crystal	space group	case	theory	remark	result	observed
In	Pm-3m	-	DFT (PBE)	-	N(E<sub>F</sub>) 0.564 states/eV per atom; elastic tensor component C<sub>11</sub> 72.40 GPa; elastic tensor component C<sub>12</sub> 13.66 GPa; elastic tensor component C<sub>44</sub> -5.58 GPa	-
ScAu2	I4/mmm	-	PET-OMat-S (machine-learned potential)	-	lowest optical-branch frequency at the BZ center (negative for an imaginary mode) 87.66 1/cm	-
TaCdSe<sub>2</sub>	P-6m2	-	DFT (PBE)	-	lowest optical-branch frequency at the BZ center (negative for an imaginary mode) 19.79 1/cm	-
Ba2HfPbO6	P4/mmm	-	DFT (PBE)	-	calculated E<sub>g</sub> (direct) 1.063 eV	-
FeI<sub>2</sub>	-	two-dimensional (2D) nanosheet	PET-OMat-S (machine-learned potential)	-	enthalpy of formation -0.22 eV atom⁻¹	-
GaAl<sub>3</sub>As<sub>4</sub>	Amm2	+1.2% biaxial strain in the (100) plane	PW91	-	calculated E<sub>g</sub> (direct) 0.966 eV	unstrained Ga0.25Al0.75As (alloy, F-43m): smallest direct gap 2.42 eV (300 K, Schottky barrier photoresponse)
HTaO<sub>3</sub>	R-3c	-	DFT (PBEsol)	-	mass density 8.597 g cm⁻³; avg. NN distance r<sub>NN</sub> 1.563 Å; lattice parameter a 4.645 Å; length of lattice vector c 14.26 Å; mean bond length between the H site and its 6 nearest neighbours 2.160 Å	-
Ti<sub>2</sub>RuFe	P4/mmm	-	DFT-LDA	doubtful	density of states N(E) averaged over approximately E<sub>F</sub> ± 0.2 eV 0.343 states/eV per atom	-
NbRe<sub>3</sub>S<sub>4</sub>Te<sub>4</sub>	R3m	-	r2SCAN meta-GGA	-	density of states N(E) averaged over approximately E<sub>F</sub> ± 0.4 eV 0.370 states/eV per atom	-
WTiV<sub>2</sub>O<sub>8</sub>	C2/m	+1.5% uniaxial strain along [100]	DFT (PBE)	-	volume per atom 10.7 Å³/atom	-
CaMnSnO4	Imma	+1% uniaxial strain along [100]	DFT (PBE)	-	highest spin moment of any atom 4.434 Bohr magnetons; strain energy E<sub>s</sub> 0.532 meV atom⁻¹; applied uniaxial stress (σ > 0 for tension) 1.298 GPa	-
ZnGeO<sub>3</sub> ilmenite	-	-	r2SCAN meta-GGA	-	volume per atom 9.9 Å³/atom	-
La<sub>2</sub>Co<sub>2</sub>O<sub>3</sub>Se<sub>2</sub>	I4/mmm	spins ferromagnetic	HSE06 hybrid DFT	-	net magnetization 0.67 μB per atom	-
SnGeS<sub>2</sub>	Pmn2<sub>1</sub>	-	PBEsol0	-	calculated band-gap energy 2.04 eV	-
SnSSe	-	two-dimensional (2D) nanosheet, -1.6% biaxial strain in its plane	DFT (PBEsol)	doubtful	electron affinity 5.30 eV	-
BiTiO3	Pm-3m	at 4 GPa	DFT (PBEsol)	-	density of states N(E) averaged over approximately E<sub>F</sub> ± 0.2 eV 0.439 states/eV per atom	-
rhombohedral AlBiFe2O6	R3	fixed ScBiFe2O6 cell	HSE06 hybrid DFT	-	net magnetization 0.00 μB per atom	-
BiNiSe<sub>3</sub>	C2/m	at 4.5 GPa	rVV10	-	unit cell dimension b 11.42 Å; length of lattice vector c 6.300 Å; mass density 7.418 g cm⁻³; avg. NN distance r<sub>NN</sub> 2.510 Å; mean bond length between the Bi site and its 5 nearest neighbours 2.958 Å	-
BiOBr	P4/nmm	on the lattice of BiOCl	DFT-LDA	doubtful	hole effective mass (harmonic mean over directions) 0.981 m_0	-
ZrTiO<sub>4</sub>	R-3m	at 6 GPa	DFT (PBEsol)	-	lattice parameter a 3.488 Å; length of lattice vector c 16.67 Å; mass density 5.761 g cm⁻³; avg. NN distance r<sub>NN</sub> 2.071 Å; d<sub>min</sub>(Zr–first shell) 2.151 Å; distance from zirconium to the furthest atom in its first coordination sphere 2.171 Å	ZrTiO4 (orthorhombic, Pbcn) at ambient pressure: density 5.15 g/cm³ (theoretical density from unit cell)
GeSiO4	P21	+2.25% shear strain between [001] and [010]	HSE06@PBE	-	calculated E<sub>g</sub> (direct) 5.899 eV	-
N<sub>2</sub>OCl	R-3m	-	DFT-LDA	-	enthalpy of formation 1.38 eV atom⁻¹	-
SnO	Pmn2<sub>1</sub>	-1.2% biaxial strain in the (010) plane	DFT-LDA	-	strain energy E<sub>s</sub> 1.449 meV atom⁻¹; average of the two in-plane principal stresses (tension taken as positive) -1.117 GPa	-
Mn<sub>3</sub>GaN	Pm-3m	+1.6% biaxial strain in the (001) plane	DFT (PBE)	-	calculated band-gap energy 0.00 eV	-
ReSTe	R3m	-	DFT-LDA	-	enthalpy of formation -0.17 eV atom⁻¹	-
Cu5Cl4Br	I4/mmm	-	GFN1-xTB (tight binding)	without LO-TO splitting	highest Γ-point phonon frequency 247 1/cm	-
C	-	two-dimensional (2D) nanosheet, +1.2% biaxial strain in its plane	GFN1-xTB (tight binding)	-	lowest optical-branch frequency at the BZ center (negative for an imaginary mode) 780.1 1/cm	-
Fe<sub>5</sub>Co<sub>4</sub>Pd	P4/m	-1.6% uniaxial strain along [110]	DFT (PBEsol)	-	volume per atom 11.4 Å³/atom	-
K2NiF4-type Ca<sub>2</sub>GeO<sub>4</sub>	-	at 10 GPa	HSE03	-	calculated E<sub>g</sub> (direct) 5.990 eV	-
Y<sub>2</sub>InN<sub>3</sub>	C2/m	-	rev-vdW-DF2	doubtful	electron band mass 0.19 m_0	-
Cs2Pb2Br3I3	Pmmm	-	r2SCAN meta-GGA	-	volume per atom 46.5 Å³/atom	-
cubic perovskite KPbBr<sub>3</sub>	-	-	SevenNet-l3i5 (machine-learned potential)	-	enthalpy of formation -1.29 eV atom⁻¹	-